Computed values

## K6Si2O7 (P21/c), neutral K vacancy (site 1 of 3), 30-atom cell
r2SCAN results
net spin magnetisation per cell: 1 μ_B
highest spin moment of any atom: 0.093 μ_B

## Ga3Al2P2As3 (Cm)
HSE06@PBE results
theoretical largest gap near EF: 1.792 eV
theoretical HOMO-LUMO gap: 1.792 eV

## WC-type VN (P-6m2), (11-20) surface, 5.4 Å film
LDA results
theoretical band gap: 0.00 eV
measured: bulk VN (NaCl type, Fm-3m): band gap 0 eV (a metal, no gap)

## InGa₂PAs₂ (Imm2)
PBEsol results
cell volume per atom: 23.5 A^3/atom

## (1 0 1) tetragonal BaFe₂As₂ surface (I4/mmm), film thickness 7.5 Å
PBE results
remark: doubtful
density of states within about 0.2 eV of the Fermi energy: 1.060 states/eV per atom

## cubic SrTiO₃ (Pm3̄m)
LDA results
unit cell dimension a: 3.862 Å
measured: a = 3.905 Å (perovskite, 298 K)

## (112̄0) Ge₃C surface (R3m), film thickness 3.7 Å
PBEsol results
theoretical direct gap Eg,dir: 0.693 eV

## rock-salt GeC (Fm-3m), (001) surface, 6.5 Å film
WC results
vacuum work function: 4.67 eV

## (1 0 0) ordered ZnS₀.₈Te₀.₂ surface (I4̄m2), film thickness 3.9 Å
r2SCAN results
nearest-neighbor distance averaged over all atoms: 2.274 Å
extent of the slab's atomic coordinates along the surface normal: 7.067 Å
minimum atomic pair distance r_min: 2.233 Å

## Mg₂H₂O₃ (P3̄m1)
HSE06@PBE results
theoretical band gap: 6.00 eV

## WRuO₄ (P4̄2₁m), point defect N(O) (next to 2 Ru and 1 W), substituted fraction x = 1/16
PBEsol results
unit cell dimension a: 4.754 Å
cell length c: 5.683 Å
average distance from the impurity site to the 3 nearest atoms: 1.901 Å
relative change in volume per atom: 0.049 %

## (1 1 1) vacancy-ordered double perovskite Cs₂PbCl₆ surface, film thickness 12.5 Å
PBE0@PBE results
theoretical band gap: 3.41 eV